First-principles data

When Dy2Se2S (Pnma) is calculated with r2SCAN+rVV10, the mean refractive index change per unit pressure is 16.56 10⁻³ per GPa, the maximum stress-optic constant C is 10.97 per TPa, the highest AO figure of merit for longitudinal acoustic waves is 22.10 10⁻¹⁵ s³/kg and the max. Brillouin FOM (n⁷p²/ρv) is 842.9 10⁻⁹ m² s/kg.

We ran r²SCAN on Hf2TiO6 (Pbcn) and found that its mean refractive index change per unit pressure is 0.32 10⁻³ per GPa, its maximum stress-optic constant C is 10.4 per TPa, its highest AO figure of merit for longitudinal acoustic waves is 1.77 10⁻¹⁵ s³/kg and its max. Brillouin FOM (n⁷p²/ρv) is 46.1 10⁻⁹ m² s/kg.